* Al3AsS6(11-21) surface [P63]: r2SCAN meta-GGA (remark: may be polar) specific surface energy 0.56 J m-2
* PbYBiZrO6 [R3]: r2SCAN+rVV10 net magnetic moment μ 0.00 μB per atom